Simulation summary

crystal; space group; system; functional; remark; result
rutile germanium dioxide; #136; nitrogen replacing oxygen complexed with an oxygen vacancy, charge +2, spin 1/2, about C2v symmetry, nucleus: Ge with 5 O at 1.85 to 1.87 Å and 1 N at 2.11 Å, 2.11 Å from the atom with the most spin; r²SCAN on HSE06 geometries; -; "quadrupole coupling eQVzz/h of ⁷³Ge 18.8 MHz; net spin on the atom (in its Voronoi cell) -0.007 electrons"
β-silicon nitride; -; germanium replacing silicon complexed with oxygen replacing nitrogen, charge 0, spin 1/2, on the N site with 3 Si at a mean 1.73 Å, about Cs symmetry, nucleus: Ge with 3 N at 1.84 to 1.86 Å, part of the defect and with the most spin; hybrid DFT (HSE06); this charge is never the stable one; "quadrupole coupling eQVzz/h of ⁷³Ge 6.53 MHz; field-gradient asymmetry η 0.32; net spin on the atom (in its Voronoi cell) 0.529 electrons; net s spin on the atom (in its PAW sphere) 0.145 electrons; net p spin on the atom (in its PAW sphere) 0.191 electrons; net d spin on the atom (in its PAW sphere) 0.009 electrons"
quartz (silica); #154; germanium replacing silicon complexed with an oxygen vacancy, charge -1, spin 1/2, about C1 symmetry, nucleus: Ge with 3 O at 1.84 to 1.87 Å and 1 Si at 2.62 Å, part of the defect and with the most spin; r²SCAN on HSE06 geometries; a lower, rearranged state exists; "quadrupole coupling eQVzz/h of ⁷³Ge 53.3 MHz; net spin on the atom (in its Voronoi cell) 0.331 electrons"